N12-SX predicts that the (001) face of Ba4PbAt4 in C2/m, No. 12 (10.6 Å slab) has a valence band maximum below the vacuum level of 3.26 eV.
LDA gives the (11-20) face of SrZnSi in P63/mmc, No. 194 (8.5 Å slab) a valence band maximum below the vacuum level of 3.73 eV.
LDA predicts that an atomically thin sheet of Ge2SeTe in P21/m, No. 11 (thickness of 2 layers) has a valence band maximum below the vacuum level of 4.52 eV.
HSE06 predicts that the (101) face of NdZnAsO in P4/nmm, No. 129 (3.6 Å slab) (remark: doubtful: this k-mesh is coarse for a metal) has a valence band maximum below the vacuum level of 4.11 eV.
HSE12s gives an atomically thin sheet of WMo2S5Te in Cm, No. 8 (thickness of 3 layers) (remark: doubtful) a valence band maximum below the vacuum level of 3.95 eV.
N12-SX predicts that an atomically thin sheet of InSbSe3 in P3m1, No. 156 (thickness of 3 layers) (remark: doubtful) has a valence band maximum below the vacuum level of 4.54 eV.
r²SCAN+rVV10 predicts that the (010) face of LaCrS3 in Pnma, No. 62 (3.8 Å slab) has a valence band maximum below the vacuum level of 5.31 eV.
rMGGAC gives the (100) surface of NaBeP in P4/nmm (13.1 Å film) a valence band maximum below the vacuum level of 3.94 eV.
r2SCAN gives the (11-20) face of SrMg2As2 in P-3m1, No. 164 (17.6 Å slab) a valence band maximum below the vacuum level of 4.42 eV.
HSE06 gives the (001) face of ScAsSe in Pnma, No. 62 (9.0 Å slab) a valence band maximum below the vacuum level of 4.98 eV.
vdW-DF2 predicts that an atomically thin sheet of SnGeSSe3 in Cm, No. 8 (thickness of 2 layers) (remark: doubtful) has a valence band maximum below the vacuum level of 5.94 eV.
PBEsol predicts that the (110) face of BaZnO2 (barium zincate) in Pna21, No. 33 (9.6 Å slab) has a valence band maximum below the vacuum level of 2.85 eV.
r2SCAN gives the (001) face of Sc3AlN4 in Pmmn, No. 59 (12.3 Å slab) a valence band maximum below the vacuum level of 3.32 eV.
rVV10 gives an atomically thin sheet of Ge2Bi2S5 in P-3m1, No. 164 (1-layer) a valence band maximum below the vacuum level of 6.13 eV.
r2SCAN predicts that an atomically thin sheet of CaTlTeI in R3m, No. 160 (thickness of 2 layers) (remark: doubtful) has a valence band maximum below the vacuum level of 6.14 eV.
HSEsol predicts that the (001) face of CdAs2 (cadmium diarsenide) in P21/c, No. 14 (4.1 Å slab) has a valence band maximum below the vacuum level of 5.50 eV.
PBEsol predicts that the (100) face of Mg2AgAlS4 in I-42m, No. 121 (8.5 Å slab) has a valence band maximum below the vacuum level of 6.27 eV.
optB88-vdW gives an atomically thin sheet of SnPtSe4 in C2/m, No. 12 (thickness of 2 layers) a valence band maximum below the vacuum level of 5.58 eV.
SCAN+rVV10 gives the (11-20) surface of In3Al2N4As in R3m (3.5 Å film) a valence band maximum below the vacuum level of 5.67 eV.
r2SCAN predicts that the (010) face of In5P4Sb in Cm, No. 8 (8.5 Å slab) has a valence band maximum below the vacuum level of 5.28 eV.
HISS predicts that the (0001) face of Cs2ThI6 in P-3m1, No. 164 (20.5 Å slab) has a valence band maximum below the vacuum level of 6.86 eV.
HSE12s gives the (001) surface of CaTiF6 in Fm-3m (12.3 Å film) a valence band maximum below the vacuum level of 11.45 eV.
HSE06 gives the (111) surface of K2VBr6 in Fm-3m (11.7 Å film) a valence band maximum below the vacuum level of 6.86 eV.
r²SCAN+SOC gives the (11-20) face of NaLiZnTe2 in P3m1, No. 156 (13.3 Å slab) a valence band maximum below the vacuum level of 4.92 eV.